crystal; case; functional; remark; shortest bond from adsorbate C to surface Ga [Å]; largest change in C-C bond length on adsorption [Å]; largest change in Ru-C bond length on adsorption [Å]; largest change in C-H bond length on adsorption [Å]
Ru(EtCp)2 adsorbed on bare β-Ga2O3(010); non-dissociative adsorption, θ = 0.73 nm⁻²; r²SCAN+rVV10; the surface is metastable, as it has a lower form; 2.21; 0.039; -0.033; 0.019